First-principles data

[B3LYP-D4/C-PCM with no outer waters] [TiCl₃(OH)(H₂O)₂]⁻(aq), spin-1/2 octahedral complex: highest harmonic vibrational frequency = 3822 cm⁻¹
[optB88-vdW//rev-vdW-DF2] SiHCl₃* → SiHCl₂* + Cl* on NiSi(111) (Ni/Si-terminated) with 1.9 nm⁻² of preadsorbed N,N'-dimethylacetamidinate, 1.54 nm² cell, Me-amd: N,N'-dimethylacetamidinate (remark: not checked against measurements; the layer rearranges into a higher form than its reference, and a lower one may exist; the search may have missed a lower arrangement of the layer): ΔE_rxn (species adsorbed separately) = -1.12 eV
[rev-vdW-DF2] adsorbed PF₂ on Rh(100) (remark: this method missed its lab check): formation energy referenced to gas-phase HF, PH₃ and H₂ = -3.07 eV
[DFT-PBEsol] α-cristobalite SiO2(101) with 4.9 single silanols per nm², band of the C-C stretch of CH bonded to two C and Hf (the higher in wavenumber of 2 such; 2 modes per cell) at the reacting site after the step O-Hf(C5H5)(NMe2)(OH)* + H2O → O-Hf(C5H5)(OH)2* + HNMe2 (earlier: HfCp(NMe2)3 binds at O-H and loses NMe2 as HNMe2, then H2O replaces the grafted group's NMe2 with OH, releasing HNMe2), 1.6 nm² cell (remark: the product may have lower forms): mean length of the bonds involved in the stretch = 1.419 Å
[r2SCAN + harmonic transition-state theory] Ti₅Si₃ [P6₃/mcm, No. 193], interstitial Ar diffusion, [001] direction (fastest transport), Ar partial pressure 1 bar, extrapolated from infinite dilution, compounds not considered (remark: not checked against measurements; one saddle of the network is mostly a move of host atoms, with an assumed prefactor): base-10 logarithm of the permeability in atoms per meter per second at 100 °C = -81.5, base-10 logarithm of the permeability in atoms per meter per second at 400 °C = -38.7, base-10 logarithm of the permeability in atoms per meter per second at 800 °C = -18.9
[rev-vdW-DF2] (110)-oriented silicon with hydrogen surface termination outside the reaction site, band of the Si-H stretch of SiH bonded to three Si (2 modes per cell) beside the reacting site before the step SiH3CH3(g) → SiH3* + CH3* (at two bonded surface atoms (bare Si and bare Si)), 1.3 nm² per periodic cell: mean length of the bonds involved in the stretch = 1.506 Å
[LAK with a full core hole on r2SCAN geometries] amorphous In-Zn oxide (In:Zn = 1:1), O atom (neighbours Zn at 1.85 Å (which has 3 O), Zn at 2.01 Å (4 O), Zn at 2.07 Å (4 O), In at 2.09 Å (5 O); 3.67 Å from the defect) at an O vacancy (charge +2; the missing O was bonded to 1 In and 2 Zn; nearest metals Zn at 2.0 Å, In at 2.1 Å, Zn at 2.4 Å, Zn at 3.4 Å and Zn at 3.4 Å) (remark: such values missed their lab check; a learned potential made the glass; includes a lasting rearrangement of the glass): O K-edge XAS onset shift vs. the same atom in the defect-free structure = -0.37 eV, O K-edge XAS centroid shift vs. the same atom in the defect-free structure = 0.06 eV
[hybrid DFT (HSE06)] Si vacancy decorated with 3 H atoms near the interface of Si₃N₄ on Si(001), 3.8 Å from interface 1 on the Si side (remark: one site in one model; the defect moves or rebonds away from this site; includes a wider rearrangement of the stack; not checked against measurements): binding energy relative to 3 free H atoms (positive if bound), Fermi level at the CBM of Si = 8.40 eV
[optB88-vdW//rev-vdW-DF2] the reaction Ru(C2H5)Cp(CO)2* + O* → Ru(CH3CH)Cp(CO)2* + OH* on Ru(0001) precovered with 7.5 O per nm², 1.59 nm² cell (remark: the same calculation in rev-vdW-DF2 missed its lab check on clean surfaces' barriers; an adsorbed state may be short-lived): reaction barrier referenced to the separately adsorbed reactants = 1.59 eV
[r2SCAN+rVV10] antipolar orthorhombic (Pbca) Hf0.5Zr0.5O2 with Sc on 9.38% of the cation sites and V on 9.38% of the cation sites, stress-free, one quasi-random Hf13Zr13Sc3V3O64 cell (remark: not checked against measurements): energy relative to the polar orthorhombic Pca2_1 phase = 10.5 meV per formula unit
[binary-encounter-Bethe (BEB) theory on Hartree-Fock orbitals with an ωB97M-V threshold] gaseous AlH2(NH2), name: amidodihydridoaluminium (remark: this method missed its lab check): peak total electron-impact ionisation cross-section = 6.47 Å²
[ωB97X-D3(BJ)] saddle point of the gas-phase protolysis reaction MoOCl₄ + CH₃C(O)OH → MoO(CH₃C(O)O)Cl₃ + HCl, on the singlet potential energy surface: r_Mo–Cl (breaking bond) = 3.97 Å, Mo-Cl Mayer bond order (breaking bond) = 0.06, r_H–O (breaking bond) = 1.91 Å, H-O Mayer bond order (breaking bond) = 0.02, Mo-O distance (forming bond) = 1.94 Å, MBO of the forming Mo–O bond = 0.87
[DFT (r2SCAN)] P6_3mc GaN with a substitutional Zr_Ga concentration of 6.1×10²⁰ cm⁻³ (1.39% of Ga sites), neutral dopants in a periodic supercell, undoped r2SCAN lattice parameters, without SOC (remark: not checked against measurements): Fermi level position above the CBM (pristine host, same electron density, compensating jellium) = 0.970 eV
[DD-PBE0 on HSE06 geometries] wurtzite GaN [P6₃mc, No. 186], interstitial N neighboring Sc replacing Ga, charge 0, spin 1/2, about C1 symmetry, nucleus: Sc with 5 N at 2.01 to 2.16 Å, part of the defect, 2.01 Å from the atom with the most spin (remark: not checked against measurements): ⁴⁵Sc quadrupolar coupling constant CQ = 23.1 MHz
[PBEsol on r2SCAN geometries] V2AlC [P63/mmc], Sb migration by the interstitial mechanism (remark: not checked against measurements): activation energy for migration within the (001) plane = 1.55 eV, upper bound on the 3D migration barrier = 7.60 eV, formation energy of the highest transition state for Sb migration, referenced to bulk Sb = 5.72 eV, true interstitial energy above the ground-state configuration on a host lattice site = 1.52 eV, diffusion barrier between interstitial sites, excluding paths that rest on a host atom's site = 5.50 eV
[LAK on r2SCAN geometries] amorphous mixed oxide of indium, gallium and zinc in the atomic proportions 1:1:2, O atom (bonded to 1 In and 3 Zn; 3.90 Å from the defect) at interstitial H (charge +1; as a hydroxyl; nearest metals Zn at 2.5 Å, Zn at 2.5 Å, In at 2.7 Å, In at 2.7 Å and In at 2.7 Å) (remark: such values missed their lab check; a learned potential made the glass; includes a lasting rearrangement of the glass): NQCC C_Q for ¹⁷O = -2.46 MHz
[ωB97M-V/SMD//B3LYP-D4] fourth intermediate in the aqueous cleavage of the Si-N bond of Si(OSiH3)(NH2)2-NHSiH3 (a cluster model of silicon oxynitride) by H3PO4 with H3O⁺, 3 further explicit waters, etchant at 1 mol/L, its parts already together, associative path; at this point: adduct: Wiberg bond order (WBO) of the silicon–nitrogen bond to the leaving group = 0.70, IAO-derived charge of the silicon center = 1.80 e, IAO partial charge of the leaving nitrogen atom = -1.16 e
[DFT (r2SCAN)] alpha-Al₂O₃, Tc replacing Al, total spin moment of 1 μB in the +3 charge state and 2 μB in the +2 charge state (remark: one charge would lose its carrier to a band): configuration-coordinate difference ΔQ between the q = +3 and q = +2 equilibrium geometries = 0.99 amu^½ Å, maximum atomic displacement between charge states +3 and +2 = 0.11 Å
[hybrid DFT (HSE06)] vanadium in place of silicon close to where SiO₂ meets the polar surfaces of the 4H polytype of SiC, SiC side of interface 2 between C-face 4H-SiC(0001̄) and SiO₂, depth 1.3 Å, site with bonds to 4 C (remark: one site in one model): net spin moment, q = -2 = 1 Bohr magnetons, nearest-neighbour distance of the V atom (V–C), q = -2 = 1.903 Å, IAO charge of the V atom, charge state -2 = 1.21 e, Hirshfeld spin moment of the V atom carrying the most spin, charge state -2 = 1.00 Bohr magnetons
[hybrid DFT (HSE06)] quartz-type GeO₂, H in an interstitial position neighboring F replacing O, charge +1, spin 1/2, about C1 symmetry, nucleus: O with 2 Ge at 1.74 to 1.76 Å, 3.24 Å from the atom with the most spin (remark: this charge is never the stable one): a_iso(¹⁷O) = -11.0 MHz, ¹⁷O dipolar hyperfine coupling T (A∥ = a_iso + 2T) = -2.15 MHz, ¹⁷O NQCC = -7.51 MHz, ηQ = 0.53, Voronoi atomic spin population ρ = 0.019 electrons, l = 0 projected spin population in the atom's PAW sphere = 0.001 electrons
[DFT (r2SCAN)] O interstitial defect in amorphous In₂O₃, at a site where it rests at charge 0 as a peroxide ion, with O bonded to In at 2.20 Å, In at 2.49 Å, In at 2.58 Å, In at 2.65 Å, and O bonded to In at 2.21 Å, In at 2.27 Å, In at 2.31 Å (remark: a learned potential made the glass; not checked against measurements, and a related check on crystals missed; one site in one model): charge-state transition level (0/2-) referenced to the VBM = 0.55 eV
[r2SCAN+rVV10] pristine Mo(110), band of the symmetric Mo-N stretch of N bonded to two C and two Mo (mixed with the motion of the slab's own bonds; one mode per cell) at the reacting site before the step NMe2* → MeN=CH2* + H* (earlier: NMe2 is adsorbed alone), 1.1 nm² per periodic cell: mean length of the bonds involved in the stretch = 2.202 Å, interatomic force constant along the bond axis, from the Cartesian Hessian = 5.6 eV/Å², contribution of the assigned motion to the band = 45 %
[r2SCAN+rVV10] aniline adsorbed on hydroxylated MgO(111), with 13.1 bridging OH per nm², coverage 1.09 × 10¹⁴ cm⁻², molecular state: net atoms-in-molecules (Bader) charge on the adsorbate = 0.00 e, shift in the local vacuum level above the surface upon adsorption = 0.77 eV
[HSE06 on r2SCAN+rVV10 geometries] lithium and titanium co-doped AlN, hexagonal BN-like polymorph with planarity enforced, 2.08% and 4.17% of cation sites respectively, fully relaxed Al₄₅Ti₂LiN₄₈ supercell, one special quasi-random structure (remark: this method missed its lab check): calculated band gap (counting any defect levels) = 3.18 eV
[hybrid DFT (HSE06)] C [Fd3̄m, No. 227], Be on a lattice site, charge -1, spin 1/2, about C3v symmetry, nucleus: C with 3 C at 1.50 Å and 1 Be at 1.79 Å, with the most spin: carbon-13 contact hyperfine coupling = 116 MHz, anisotropic ¹³C HFC A_aniso (A∥ = A_iso + 2A_aniso) = 51.9 MHz, Voronoi atomic spin population ρ = 0.430 electrons, l = 0 projected spin population in the atom's PAW sphere = 0.025 electrons, net p-electron spin within the atom's projector augmented-wave sphere = 0.282 electrons
[RPBE//r2SCAN+rVV10] 6-fold site of α-AlF₃(011̄2), reaction Al* + F* + iPrOH(g) → Al(OiPr)* + HF(g) at a top Al atom (originally bonded to 6 F), 1.92 nm² slab cell (remark: not checked against measurements): ligand uptake energy (negative = exothermic) = 0.77 eV
[DFT (r2SCAN)] amorphous mixed oxide of indium, gallium and zinc in the atomic proportions 2:1:2, O atom (bonded to 2 In and 1 Zn; 3.92 Å from the defect) at interstitial H (charge +1; as a hydroxyl; nearest metals Zn at 2.4 Å, Zn at 2.4 Å, In at 2.5 Å, In at 2.6 Å and Ga at 2.7 Å) (remark: not checked against measurements; a learned potential made the glass; without the cell's charged background, about 0.2 eV higher per unit of positive charge; with the core hole its sign may differ): initial-state O 1s core-level shift (CLS) from the mean O binding energy in the defect-free film = -0.52 eV, change in the atom's initial-state O 1s binding energy on introducing the defect = 0.20 eV
[optB86b-vdW on r2SCAN geometries] NbSi₂ [P6₂22, No. 180], dissolved Ir, Δμi ≤ 0 and vacancy E_f ≥ 0 as the only bounds on the rich limits, no limits from other compounds (remark: the same calculation in r2SCAN missed its lab check; this route is in doubt): equilibrium activation energy Q for diffusion via Nb vacancies in the Nb-rich limit, measured from its lowest-energy site = 8.80 eV, activation energy for Nb-vacancy-mediated diffusion at equilibrium under Si-rich conditions, referenced to the most stable site = 6.49 eV
[HSE06 on r2SCAN+rVV10 geometries] Ba-doped polar orthorhombic Hf₀.₅Zr₀.₅O₂ (Pca2₁) with Ba on 3.12% of cation sites and charge-compensating vacancies on 1.56% of O sites, in-plane cell vectors of the polar phase's (111) plane scaled by 0% biaxial strain, own orientation of lowest energy, one special quasi-random Zr₁₆Hf₁₅BaO₆₃ cell (remark: not checked against measurements): ΔE relative to the polar Pca2_1 film = 0.0 meV per formula unit
[HSE06-D3(BJ)//r2SCAN+rVV10] (011̄2) surface of GaF₃ with one extra GaF₃ unit, reaction Ga(C2H5)2* + F* → GaF(C2H5)2(g) at the added Ga atom (originally bonded to 6 F), 2.01 nm² slab cell (remark: not checked against measurements): E_des of the etch product = 2.61 eV
[LAK on r2SCAN geometries] Ga₂O₃ (amorphous), O atom (bonded to 3 Ga; 2.84 Å from the defect) at an O vacancy holding one H (charge -1; as H on metal; the missing O was bonded to 3 Ga; nearest metals Ga at 1.5 Å, Ga at 1.7 Å, Ga at 2.0 Å, Ga at 3.1 Å and Ga at 3.3 Å) (remark: such values missed their lab check; a learned potential made the glass; metals trap two of the electrons): NQCC C_Q for ¹⁷O = 4.58 MHz
[DFT (r2SCAN)] V-doped 3C-SiC (F-43m, 7.6×10²⁰ cm⁻³, 1.56% of Si sites substituted), neutral dopant in a -42m configuration, repeated periodically, cell clamped at the dopant-free r2SCAN lattice, SO coupling ignored (remark: not checked against measurements; another form is close in energy, and other methods may prefer it; one dopant per cell can't show mixed charge states): ratio of free-carrier concentration in the host bands to dopant concentration = 0.00